First-principles data

[DD-PBE0 on HSE06 geometries] α-aluminium oxide (R-3c, No. 167), Os_{Al}, charge -2, spin 1/2, about C1 symmetry, nucleus: Os with 6 O at 2.08 to 2.39 Å, part of the defect and with the most spin (remark: transition-metal guests' couplings missed their lab check; this charge is never the stable one; much of the isotropic part may be the PAW potential's error; the PAW potential made test molecules' isotropic parts too large; the orbital term is left out, and may be large; the isotropic part lacks core polarization): isotropic ¹⁸⁹Os hyperfine coupling a = 733 MHz